DFT results

Compound	Symmetry	System	Method	Remark	Result
ordered Cd0.5Zn0.5CO3	#2	temperature: 300	Boltzmann equation in r²SCAN	-	mean lattice thermal conductivity in r2SCAN at 300 K 2.2 W/(m K); lattice thermal conductivity in its worst direction at 300 K by the Boltzmann equation in r2SCAN 1.94 W/(m K); ratio of the best direction's lattice thermal conductivity to the worst's at 300 K by the Boltzmann equation in r2SCAN 1.27; mean width of the phonons, as a share of their frequency, in r2SCAN at 300 K 3.7 %; share of the lattice thermal conductivity that is tunnelling between modes at 300 K by the Boltzmann equation in r2SCAN 24 %
RbTiO2(OH)	#6	-	r²SCAN	-	formation energy -2.40 eV per atom
ZnBe4S5	#44	-	r²SCAN	-	formation energy -1.16 eV per atom
delafossite AgCoO2	#166	temperature: 300	Boltzmann equation in PET-MAD, on a structure that the potential relaxed and DFT didn't	-	mean lattice thermal conductivity at 300 K by the Boltzmann equation in a learned potential 74.67 W/(m K); lattice thermal conductivity in its best direction at 300 K by the Boltzmann equation in a learned potential 93.61 W/(m K); lattice thermal conductivity in its worst direction at 300 K by the Boltzmann equation in a learned potential 36.79 W/(m K); ratio of the best direction's lattice thermal conductivity to the worst's at 300 K by the Boltzmann equation in a learned potential 2.54; mean lattice thermal conductivity with one isotope of each element at 300 K by the Boltzmann equation in a learned potential 75.85 W/(m K); mean width of the phonons, as a share of their frequency, at 300 K by the Boltzmann equation in a learned potential 0.4 %
BaCu8As4	#87	-	r²SCAN+rVV10	-	density 7.45 g/cm³; energy above competing phases -17 meV/atom; cohesive energy 3.93 eV/atom; states at Fermi level 0.30 per eV per atom
Rb2Ga2As2O7	#164	gap: G0W0	the Bethe-Salpeter equation (on r²SCAN's bands)	-	binding energy of the lowest singlet exciton by the Bethe-Salpeter equation 1.475 eV; height of the first bright exciton above the lowest singlet 0.000 meV; separation of the lowest singlet from the first that isn't dark 0.000 meV; total oscillator strength of the first bright exciton 4.33 per nm³; best-polarised oscillator strength of the first bright exciton 6.5 per nm³; height of the lowest singlet exciton above the lowest triplet 886.0 meV
Cs2W2O7	#15	-	r²SCAN	-	formation energy -2.33 eV per atom
Ba2LaAsO6	#225	-	HSE06	-	theoretical band gap 5.65 eV
NaYP2O7	#4	-	r²SCAN	-	volume 13.9 Å³ per atom
TlPbTeI	#40	-	r²SCAN+rVV10	-	formation energy -0.57 eV per atom
ThAlSi	P-6m2	-	PBEsol	-	volume 21.2 Å³ per atom
PaBeC	#63	-	r²SCAN	-	formation energy -0.37 eV per atom
Pa5Sb4	P63/mcm	-	r²SCAN+rVV10	the magnetic order is undecided	magnetic moment 0.00 μB per atom
Mn2SnSeS3	Amm2	-	r²SCAN+rVV10	-	magnetic moment 0.00 μB per atom
NaLaPd4	#216	-	r²SCAN	-	phonon-limited resistivity at 300 K 55.5 μΩ cm
SrBi2Sb2O9	I4/mmm	-	r²SCAN	-	electron effective mass 0.44 electron masses